strained cells' stresses (r2SCAN+rVV10) predicts that Cu2GaAlTe4 in I-4, No. 82 (temperature: 600, bands: hse06, carriers: electrons, doping: 19) has a longitudinal elastic constant supplied to AMSET of 95 GPa.

DFT (r2SCAN) gives CuZnW2O8 in P1 (start: r²SCAN) a band gap of the r2SCAN starting point for G0W0 of 1.21 eV.

DFT-r2SCAN predicts that the (11-20) surface of HfZnGa in P-6m2 has a surface energy per unit area of 1.61 J m⁻².

AMSET without the carriers' screening of phonons (r2SCAN's bands fitted to HSE06's, with spin-orbit coupling) predicts that sulvanite-type Cu3VTe4 in P-43m, No. 215 has an AMSET hole drift mobility at T = 600 K of 159 cm2/V·s, an AMSET-predicted Seebeck coefficient α at n_h = 10¹⁹ cm⁻³ and T = 600 K of 360 μV/K, an AMSET hole mobility along the second-best axis at 600 K of 159 cm2/V·s, a hole POP scattering rate at 600 K (undoped crystal) of 19.7 per ps, a relative contribution of polar optical phonons to hole scattering in the pure crystal at 600 K of 89 % and an electrical conductivity σ computed with AMSET for 10¹⁹ cm⁻³ hole doping at 600 K of 167 S/cm.

DFT-HSE06 gives defect chalcopyrite ZnGa2Te4 a lattice thermal conductivity (LTC) along the highest-LTC direction, HSE06-BTE, 300 K of 6.01 W m-1 K-1.

r2SCAN+U gives Sr2NiUO6 (010) in P21/c, No. 14 an ionization energy of 5.59 eV.

r2SCAN, from the Fermi surface predicts that Mg2Pd3Au in P4/mmm has a mean plasma frequency of 5.35 eV.

DFT-r2SCAN gives Ho2Co3Ga5 in Ibam (remark: 4f moments left out; the magnetic order is undecided) a total magnetic moment per atom of 0.00 μ_B/atom.

r2SCAN+rVV10 predicts that Ca5B3N6 in Im-3m, No. 229 has a rigidity modulus of 46 GPa and a Young's modulus of 119 GPa.

r2SCAN+rVV10 predicts that rock-salt BaS in Fm-3m, No. 225 has a bulk modulus B_0 of 47 GPa. When it is measured, the bulk modulus is 55.6 GPa.

DFT-r2SCAN gives Sr3Al2O6 in I4/mmm, No. 139 a bulk modulus B_0 of 134 GPa.

r2SCAN+rVV10 gives Mg3CdO4 (010) in Pmn21, No. 31 an ionization energy of 5.75 eV.